PBEsol gives HfZrTi6O16 [Pmmm, no. 47] an effective mass of electrons of 0.98 m₀. LDA predicts that Sc3AlN4 [P-43m, no. 215] has an effective mass of electrons of 0.47 m₀. SevenNet-l3i5 (machine-learned potential) predicts that the (11-20) surface of Ga2CO [R3m, no. 160] (t_film = 8.2 Å) has a surface energy γ of 1.2 J m-2. LAK gives a thin film exposing the (110) face of cadmium monosulfide (approximately 10 Å thick, with Te on the outermost S sites) an IP of 5.1 eV. PBEsol predicts that the (11-20) surface of AgCrSeTe [R3m, no. 160] (t_film = 3.8 Å) (remark: doubtful: it includes the strain energy of another functional's geometry) has a surface energy γ of 0.5 J m-2. PET-OMat-S (machine-learned potential) predicts that a neutral W vacancy (VW) in tungsten monophosphide [P-6m2, no. 187] (supercell size: 36 atoms, chemical potential limit: W-rich) has a defect formation energy of 1.3 eV. PBEsol gives the (010) surface of orthorhombic PtSi [Pnma] (5.4 Å film) a surface energy γ of 1.7 J m-2. MACE-MPA-0 (machine-learned potential) predicts that Sc4AlN5 [I4/m, no. 87] has a cell volume per atom of 11 Å3/atom. vdW-DF-C09 gives neutral interstitial H (H_i) in Ag3CuI4 [P-43m, no. 215] (32-atom host supercell) (remark: doubtful: the moment doesn't fit the electron count, so bands are partly filled on this k-mesh) a theoretical largest Eg near the Fermi energy of 1.207 eV and a theoretical occupied-unoccupied gap of 0.000 eV. PBE+rVV10L predicts that Ge2SSe [Pmc21] has a harmonic average of the effective mass of holes over crystal directions of 0.560 m₀. PET-OMAD-S (machine-learned potential) gives the (010) surface of TiTaSi2 [P-6m2, no. 187] (t_film = 4.4 Å) a surface energy γ of 2.0 J m-2. When ZrTiO4 (orthorhombic, Pbcn) is measured, the density is 5.15 g/cm³ (theoretical density from unit cell). PBE gives ZrTiO4 [I-4m2] a lattice constant a of 3.919 Å, a c-axis length of 10.26 Å, a calculated density of 4.278 g/cm3, a mean NN distance of 1.999 Å and a minimum atomic pair distance r_min of 1.987 Å. r2SCAN predicts that a neutral In vacancy (VIn) (site 1 of 2) in In2GaAlAs4 [R3m, no. 160] (32-atom host supercell) has an avg. 1NN radial relaxation around the defect (+ outward, − inward) of -0.238 Å and a maximum atomic displacement in the host lattice of 0.299 Å. r2SCAN gives a neutral Te vacancy (VTe) (6-fold site) in GeSb2Se2Te2 [R3m, no. 160] (28-atom host supercell) a theoretical occupied-unoccupied gap of 0.043 eV. r2SCAN gives a neutral Ce vacancy (VCe) in CeAgZnAs2 [P3m1, no. 156] (30-atom host supercell) (remark: doubtful: the moment doesn't fit the electron count, so bands are partly filled on this k-mesh) a total spin moment ms of the cell of 2.444 Bohr magnetons and a maximum atom-resolved spin moment of 0.829 Bohr magnetons. PBEsol gives GeCO4 [P1, no. 1] an effective mass of electrons of 0.74 m₀. PBE+D3(BJ) predicts that CuSn4 [Ccce] has an electronic density of states near the Fermi level (within about 0.2 eV) of 0.466 states/eV per atom. PBEsol gives a neutral H interstitial in Al2AsSb [R3m] (28-atom cell) a theoretical largest Eg near the Fermi energy of 0.549 eV and a theoretical occupied-unoccupied gap of 0.000 eV. HSE06 predicts that Sn substituting for As (next to 4 Ga) in Ga2AlPAs2 [P3m1] (1 in 8) has a theoretical largest Eg near the Fermi energy of 0.568 eV and a theoretical occupied-unoccupied gap of 0.000 eV. HSEsol predicts that the (11-20) surface of InGaSb2 [P3m1, no. 156] (t_film = 4.5 Å) has an IP of 5.5 eV. PBE predicts that Ga substituting for In in InH2F [P4/mmm] (1 in 8) has a lattice constant a of 3.753 Å, a c-axis length of 4.303 Å, a mean dopant-site bond length (CN = 4) of 1.773 Å and a per-atom volume change ΔV/V0 of -2.851 %. PBEsol gives the (10-11) surface of SrCd2As2 [P-3m1, no. 164] (t_film = 3.4 Å) a mean NN distance of 2.739 Å, a z_max − z_min of the slab's atomic positions of 1.395 Å and a minimum atomic pair distance r_min of 2.646 Å. PBE gives the (001) surface of K3Cl2Br [Immm] (20.7 Å film) a mean NN distance of 3.172 Å, a z_max − z_min of the slab's atomic positions of 18.25 Å and a minimum atomic pair distance r_min of 3.133 Å. PBEsol gives the (10-10) surface of CoTe [P63/mmc] (10.0 Å film) an electronic density of states near the Fermi level (within about 0.2 eV) of 0.888 states/eV per atom. LDA gives Ge incorporated on the Ga sublattice (GeGa) in In3GaSe3S [P3m1, no. 156] (substitution level 1/4) (remark: doubtful: it includes the strain energy of another functional's geometry) a substitution energy of 1.3 eV. As measured, ZrN (Fm-3m) has a work function of 3.9 eV. WC gives the (110) surface of rock-salt ZrN [Fm-3m] (9.7 Å film) a workfunction of 2.7 eV. PBEsol gives As incorporated on the Ge sublattice (AsGe) (site 1 of 2) in Ti2GeSi3 [P2, no. 3] (substitution level 1/6) an electronic density of states near the Fermi level (within about 0.4 eV) of 0.338 states/eV per atom. PBE+D3(BJ) gives a neutral Te-on-Bi antisite (site 2 of 3) in a sheet of Bi3SbSe2Te4 (20-atom cell) a theoretical largest Eg near the Fermi energy of 0.655 eV and a theoretical occupied-unoccupied gap of 0.000 eV. PBE gives a neutral Si vacancy (site 3 of 3) in W3MoSi8 [Immm] (36-atom cell, from the pure elements) a defect formation energy of 2.5 eV. PET-MAD-S 1.6+D3(BJ) (machine-learned potential) gives BiSbTe3 [P21/m] a cell volume per atom of 34 Å3/atom. PBEsol predicts that the (010) surface of In2GaSb3 [Imm2] (6.8 Å film) has a workfunction of 4.5 eV. PBE+D3(BJ) predicts that a two-dimensional crystal of 1T-SnSSe (layer count 4) (remark: doubtful) has a CBM depth below vacuum of 5.0 eV.